Simulation summary

At the DFT-r2SCAN level, an O atom (bonded to 3 In and 1 Ga; 2.81 Å from the defect) at an O vacancy holding two H (charge 0; as two H on metals; the missing O was bonded to 2 In and 1 Zn; nearest metals In at 2.0 Å, In at 2.4 Å, Zn at 3.2 Å, Ga at 3.3 Å and Ga at 3.6 Å) in InGaZnO₄ in the amorphous phase (remark: such values missed their lab check; a learned potential made the glass; the sign means little, as η is near 1) shows a ¹⁷O NMR quadrupolar coupling parameter C_Q of 2.40 MHz and an electric-field-gradient (EFG) asymmetry η of 1.